Calculated properties

orthorhombic NbNiAs(210) slab (space group Pnma, No. 62), spin-unpolarized | r2SCAN+rVV10 | specific surface energy: 1.8 J m-2